DFT results

formula & functional & remark & rate per path of exchange with a surface atom (25 °C) [s⁻¹] & rate per path of exchange with a surface atom (100 °C) [s⁻¹] & rate per path of exchange with a surface atom (250 °C) [s⁻¹] & rate per path of exchange with a surface atom (400 °C) [s⁻¹] \\
\hline
a single Cu adatom on Cu(110) under 3% of biaxial tension & transition-state theory on r²SCAN+rVV10 & not checked against measurements; the prefactor is assumed, and may be tenfold off & 410000 & 9.3e+06 & 3.2e+08 & 2.3e+09 \\